Calculated properties

Pb4 S4 Se1 Sn1 (C2/m), H_{i}×, 30-atom cell by DFT-r2SCAN → max. displacement of host atoms 0.404 Å